Simulation summary

Compound, Case, Functional, Remark, Result
"Mo3Si thermal ALD with alternating Mo(PF3)6 and SiH3CH3 pulses, Mo(PF3)6 first, on Si-terminated Mo3Si(110)", "doses: 10 Pa for 2 s then 100 Pa for 10 s, with 5 s purges", a mean-field microkinetic model on optB88-vdW//rev-vdW-DF2 (worse than guessing on published processes), "this model missed its lab check; saturation is unsure, as dense layers rebuild the surface; no growth of Mo3Si, with solid C favoured; that may be false, as this functional puts deposition too far uphill; not yet steady", net Mo deposition per ALD cycle at 100 °C 0.00 atoms/nm²; net Si deposition per ALD cycle at 100 °C 0.00 atoms/nm²; net Mo deposition per ALD cycle at 200 °C 0.00 atoms/nm²; net Si deposition per ALD cycle at 200 °C 0.00 atoms/nm²
thermal ALD of MoSi2 on Si-terminated tetragonal MoSi2(112) using MoOCl4 and then SiH3N(CH3)2, "doses: 10 Pa for 2 s then 100 Pa for 10 s, with 5 s purges", a mean-field microkinetic model on r2SCAN+rVV10//rev-vdW-DF2 (worse than guessing on published processes), "this model missed its lab check; some by-products' volatility is assumed; saturation is unsure, as dense layers rebuild the surface; no growth of MoSi2, with solid SiO2 favoured; that may be false, as this functional puts deposition too far uphill; not yet steady", net Mo deposition per ALD cycle at 300 °C 0.00 atoms/nm²; net Si deposition per ALD cycle at 300 °C 0.00 atoms/nm²
MoBr4/O2 thermal ALD process for Mo on Mo(110), "doses: 10 Pa for 2 s then 100 Pa for 10 s, with 5 s purges", a mean-field microkinetic model on r2SCAN+rVV10//rev-vdW-DF2 (worse than guessing on published processes), "this model missed its lab check; saturation is unsure, as dense layers rebuild the surface; no growth of Mo, with solid MoO2 favoured; that may be false, as this functional puts deposition too far uphill", net Mo deposition per ALD cycle at 100 °C 0.00 atoms/nm²; net Mo deposition per ALD cycle at 200 °C 0.00 atoms/nm²; net Mo deposition per ALD cycle at 300 °C 0.00 atoms/nm²; net Mo deposition per ALD cycle at 400 °C 0.00 atoms/nm²